Calculated properties

Ag3AuTe2 (space group I4_132)
functional: DFT (r2SCAN)
orientationally averaged effective hole mass (harmonic average): 0.683 m₀

MnCo3Pt2Ni2 (space group P-4m2)
functional: MS-B86bl
net magnetization: 1.40 μB/atom

RbAlP (space group C2/m), on the lattice of RbInP
functional: DFT (PBEsol)
calculated electronic band gap: 0.49 eV

Co2PdGeSi2 (space group P4/mmm)
functional: PBEsol+SOC
net magnetization: 0.16 μB/atom

LaTaO4 (space group Cmc21), +1.5% uniaxial strain along [100]
functional: DFT (PBEsol)
electron band mass: 1.12 m₀

MnAg3Se4 (space group I-42m), spins alternating (101) planes
functional: EV93
net magnetization: 0.00 μB/atom

CoNi5O8 (space group F-43m), +1% biaxial strain in the (111) plane
functional: DFT (PBEsol)
remark: doubtful
net magnetization: 0.07 μB/atom

Ni2AgCu6Sn3 (space group Imm2), at 5 GPa
functional: DFT (r2SCAN)
length of lattice vector a: 3.855 Å
unit-cell parameter b: 3.858 Å
unit cell dimension c: 22.10 Å
ρ_calc: 9.724 g/cm^3
mean nearest-neighbour distance: 2.636 Å
minimum first-shell coordination distance d_min of Ag: 2.725 Å

ZrS2 (space group P6_3mc)
functional: rVV10
elastic modulus C33: 39.89 GPa
elastic modulus C44: 6.18 GPa
Voigt-Reuss-Hill Poisson ratio ν_VRH: 0.271

Cu3VO4 (space group I-42m)
functional: DFT (LDA)
remark: doubtful: it includes the strain energy of another functional's geometry
formation energy: -1.40 eV/atom

Bi2CuAgO4 (space group P-6m2)
functional: DFT (LDA)
calculated electronic band gap: 0.33 eV

CaGa2Se2Te2 (space group Cccm), +1.2% biaxial strain in the (001) plane
functional: B3LYP
calculated electronic band gap: 2.11 eV

RbB3S5 (space group P1), on the lattice of KB3S5
functional: DFT (PBEsol)
remark: doubtful
orientationally averaged effective hole mass (harmonic average): 2.331 m₀

CoCuAl (space group F-43m)
functional: PET-OMat-S (machine-learned potential)
G_VRH: 3.76 GPa
polycrystalline Young's modulus (Hill): 11.15 GPa
elastic modulus C11: 121.4 GPa
elastic modulus C12: 119.5 GPa
elastic modulus C44: 8.55 GPa
Voigt-Reuss-Hill Poisson ratio ν_VRH: 0.484

HfLi4Zn (space group F-43m)
functional: DFT (PBEsol)
remark: without LO-TO splitting
ω_max(Γ): 626 cm-1

Ta2WVS8 (space group Imm2)
functional: r2SCAN+D3(BJ)
maximum distance from W to its first-shell neighbors: 2.413 Å

Ni5In3 (space group Cmmm), -0.8% biaxial strain in the (010) plane
functional: HSEsol
calculated electronic band gap: 0.00 eV

GeSeTe, 2D sheet
functional: SOGGA
lowest optical-branch frequency at the BZ center (negative for an imaginary mode): 78.05 cm-1

Ti2Ta5 (space group R-3m), +1% uniaxial strain along [11-20]
functional: DFT (PBEsol)
average DOS within approximately ±0.2 eV of the Fermi level: 1.648 states/eV per atom
energy difference ΔE with respect to the unstrained lattice: 0.788 meV atom⁻¹
uniaxial stress (tension positive): 1.466 GPa

TaMoN2 (space group Pmm2)
functional: MS-PBEl
average DOS within approximately ±0.2 eV of the Fermi level: 0.376 states/eV per atom
average band velocity magnitude at E_F: 4.652 10⁵ m/s

AgBi2Sb (space group Pmmm)
functional: BEEF-vdW
remark: doubtful
average band velocity magnitude at E_F: 7.173 10⁵ m/s

SrZnO2 (space group R-3m), +2% biaxial strain in the (10-10) plane, other dimensions held
functional: DFT (r2SCAN)
electron band mass: 0.52 m₀

MnGa2Al6 (space group P-62m), +2% uniaxial strain along [0001], other dimensions held
functional: hybrid DFT (HSE06)
remark: doubtful
average DOS within approximately ±0.2 eV of the Fermi level: 0.266 states/eV per atom

MnTiF6 (space group Fm-3m)
functional: DFT (PBEsol)
G_VRH: 30.30 GPa
polycrystalline Young's modulus (Hill): 80.95 GPa
elastic modulus C11: 184.3 GPa
elastic modulus C12: 31.30 GPa
elastic modulus C44: 14.42 GPa
highest spin moment of any atom: 4.518 μ_B